Calculations on thermal ALD of Rh on Rh(211) from RhCp(CO)2, then NH3 (doses: 10 Pa for 2 s then 100 Pa for 10 s, with 5 s purges) with a mean-field microkinetic model on r²SCAN+rVV10//rev-vdW-DF2 (worse than guessing on published processes) (remark: this model missed its lab check; every site acts as a step edge in the model; the precursor already loosens a ligand as it lands; the model has no sink for the precursor's carbon, so any that stays limits growth; the slab's lower magnetic state isn't used; self-limited growth) yield a net growth per cycle of rhodium at a deposition temperature of 400 °C of 2.9 atoms/nm². With rev-vdW-DF2, we obtain for the surface reaction COH_ads → CO_ads + H_ads on NiSi(111), Ni/Si termination (remark: not checked against measurements) a reaction energy at infinite separation of the adsorbed species of -0.89 eV. With ωB97M-V//ωB97X-D3(BJ), we obtain for the gas-phase dissociation SiMe(OEt)⁻ → Si(OEt) + CH3⁻ (remark: not checked against measurements; more diffuse functions might bind the anion more; the ion is at best metastable) a 0 K dissociation energy of 3.16 eV. Calculations on the reaction O-H* + Ru(dmpd)2 → O-Ru(dmpd)* + Hdmpd (Ru(dmpd)2 = bis(2,4-dimethylpentadienyl)ruthenium) on OH-terminated amorphous HfO$_2$ (6.7 OH nm⁻²) (surface cell area 1.19 nm², p = 10 Pa) with transition-state theory on optB88-vdW//r²SCAN+rVV10 (remark: r2SCAN+rVV10 missed its lab check on sticking probabilities; an approximate top, which may be no true saddle; one patch of a glass that a learned potential made; the saddle may be that of another motion) yield an Arrhenius activation energy referenced to the adsorbed state at 250 °C of 1.34 eV, a lg(k/s⁻¹) for the reaction starting from the adsorbed state, 250 °C of -0.3, a log k$_b$ (base 10, backward reaction, s⁻¹) at 250 °C of 9.4 and a decadic logarithm of the reaction probability per incident molecule at 250 °C of -4.1. Calculations on one Mn atom on free-standing monolayer h-BN with a single B vacancy whose 3 rim atoms are replaced by O (where it lands, in a periodic sheet of 71 atoms) with HSE06+rVV10 on r²SCAN+rVV10 geometries yield an ε$_{HOMO}$ relative to E$_{vac}$ on the atom's side of -3.71 eV and an E$_{LUMO}$ vs. vacuum level on the side with the atom of -1.50 eV. Calculations on a substitutional chlorine impurity (Cl_O) in amorphous In-Ga-Zn-O of composition In:Ga:Zn = 1:3:2 (Fermi level at E$_c$, reference states 1/2 Cl$_2$ and 1/2 O$_2$, first shell of the O site before defect formation: Ga 1.84 Å, Zn 1.98 Å, Ga 2.01 Å, Zn 2.16 Å) with DFT-r2SCAN (remark: a learned potential made the glass; not checked against measurements; one site in one model; the ion has left its site, so it's more like an interstitial near a neutral vacancy) yield an energy of formation for charge state -1 of 3.75 eV. With RPBE on r²SCAN+rVV10 geometries, we obtain for (0001)-oriented WZ AlN between two shorted SrVO$_3$(001) electrodes terminated by VO$_2$ planes (8-cation-layer film, SrVO$_3$ (cubic perovskite) strained to the film lattice, abrupt monodomain model) (remark: the same calculation in r2SCAN+rVV10 missed its lab check; an electrode reconstructed; sensitive to spin; includes any change in the interface's bonding) a ΔΦ$_B$ for electrons (P away from electrode − P toward electrode) of 1.56 eV. Calculations on thermal ALD of Ir on Ir(111) using Ir(Me-amd)(CO)$_2$ and NH$_3$ (doses: 10 Pa for 2 s then 100 Pa for 10 s, with 5 s purges, Me-amd: N,N'-dimethylacetamidinate) with a mean-field microkinetic model on rev-vdW-DF2 (worse than guessing on published processes) (remark: this model missed its lab check; the model has no sink for the precursor's carbon, so any that stays limits growth; no growth of Ir, with solid C favoured; that may be false, as this functional puts deposition too far uphill; not yet steady) yield a net growth per cycle of iridium at a deposition temperature of 100 °C of 0.019 atoms/nm². Calculations on the aqueous cleavage of the Ge-O bond of GeF3-OSiH3 (a cluster model of SiGe's oxide) by HF (3 further explicit waters, etchant at 1 mol/L, a second alternative to the lowest path found, associative path) with ωB97M-V/C-PCM//B3LYP-D4 (remark: this method missed its lab check; rough, as a constrained structure stands in for a saddle) yield a Δ‡G at 25 °C (greatest increase from the reactants or any preceding local minimum) of 47.2 kJ/mol. Calculations on a Zn atom (neighbours O at 1.92, 1.94, 1.98 and 2.08 Å; nearest metal Ga at 2.90 Å; 6.51 Å from the defect) at an O vacancy holding one H (charge 0; as H on metal; the missing O was bonded to 2 Ga and 1 Zn; nearest metals Zn at 1.6 Å, Ga at 1.9 Å, Ga at 2.2 Å, Zn at 3.3 Å and Zn at 3.6 Å) in gallium zinc oxide (amorphous, 2 Ga per 1 Zn) with HSE06 on r²SCAN geometries (remark: not checked against measurements; a learned potential made the glass; the isotropic part lacks core polarization; this form is never the stable one in HSE06) yield an isotropic HFCC of ⁶⁷Zn of 8.7 MHz, a smallest-magnitude principal component of the zinc-67 hyperfine interaction of 8.0 MHz, an intermediate-magnitude principal component of the zinc-67 hyperfine interaction of 8.2 MHz and a ⁶⁷Zn hyperfine principal value (largest in magnitude) of 9.9 MHz. With r²SCAN+rVV10 + SOC, we obtain for (CO)_Se in free-standing monolayer InSe (remark: such values missed their lab check) a charge-state transition level (+1/+2) referenced to the VBM of -0.40 eV, a charge-state transition level (+1/+2) under the CBM of 2.45 eV and a vacuum-referenced (+2/+1) charge transition level of -6.64 eV. Calculations on diffusion of interstitial oxygen in CoSi (P2$_1$3) (exposed to H$_2$O and H$_2$ at 1 bar each, extrapolated from infinite dilution, ignoring compound formation) with r²SCAN+rVV10 + harmonic transition-state theory on rescaled r²SCAN geometries and vibrations (remark: not checked against measurements) yield a log10 permeability in atoms/(m·s) at 100 °C of -41.2, a log10 permeability in atoms/(m·s) at 400 °C of -13.9 and a log10 permeability in atoms/(m·s) at 800 °C of -1.1.